Simulation summary

B33 ZrAl, Ta$_{\mathrm{Zr}}$ defect, substitution level 1/12 / DFT (r2SCAN) / ΔE$_{sub}$: 0.7 eV
Sc$_4$SbTe$_3$ [C2/m], I$_{\mathrm{Te}}$ defect (site 1 of 2), substitution level 1/18 / DFT (PBEsol) / ΔE$_{sub}$: 0.9 eV
LuTaO$_4$ [C2/m], S$_{\mathrm{O}}$ defect (next to 1 Lu and 2 Ta), substitution level 1/24 / MACE-MPA-0 (machine-learned potential) / ΔE$_{sub}$: 4.4 eV
Ga$_4$N$_2$PAs [Amm2], Sb$_{\mathrm{As}}$ defect, substitution level 1/6 / DFT (LDA) (remark: doubtful: it includes the strain energy of another functional's geometry) / ΔE$_{sub}$: 1.6 eV